crystal, symmetry, system, method, remark, on-site force constant along the stiffest axis (all other atoms fixed) [eV/Å²], intermediate principal value of the onsite force-constant tensor Φ_ii (all other atoms clamped) [eV/Å²], lowest eigenvalue of the single-atom Hessian (all other atoms frozen) [eV/Å²]
zinc-blende GaP, F-43m, "Mg on Ga's site next to O on P's site, charge -2, Cs symmetry, atom: the defect's O, with 2 Ga and 1 Mg as neighbours", r²SCAN, -, 16.9, 11.8, 2.79
monoclinic ZrO2, -, "C_{O}–La_{Zr}, charge +3, at a 3-fold site of O, C1 symmetry, atom: the defect's C, with 2 O and 2 Zr as neighbours", r²SCAN, the structure may be metastable in r2SCAN, 49.5, 42.8, 12.1
HfSiO4, I41/amd, "N on O's site next to P on Si's site, charge 0, Cs symmetry, atom: the defect's P, with 1 N and 3 O as neighbours", r²SCAN, -, 70.8, 53.2, 45.3
cubic C, "Fd-3m, no. 227", "C_{i}, charge -2, Cs symmetry, atom: the defect's C, with 4 C as neighbours", r²SCAN, the structure may be metastable in r2SCAN, 84.2, 62.1, 39.6
theta-Al2O3, -, "Mg_{Al}–N_{O}, charge +1, at a 3-fold site of O, C1 symmetry, atom: the defect's N, with 1 O and 2 Al as neighbours", r²SCAN, -, 33.5, 20.6, 7.78
ordered Hf0.5Zr0.5O2, "Pc, no. 7", "Al_{Zr}–Si_{Hf}, polar orthorhombic phase, Hf and Zr in alternate (001) planes, charge -1, C1 symmetry, atom: the defect's Si, with 5 O as neighbours", r²SCAN, -, 24.4, 23.9, 20.1
hexagonal La2O3, -, "Al_{La}, charge +1, C1 but nearly Cs symmetry, atom: the defect's Al, with 4 O as neighbours", r²SCAN, -, 25.0, 23.7, 20.1
HfO2, Pca21, "N on O's site next to N on O's site, charge +4, at a 4-fold site of O, C1 symmetry, atom: the other of the defect's two N, with 1 N and 3 Hf as neighbours", r²SCAN, -, 127.9, 8.14, 3.21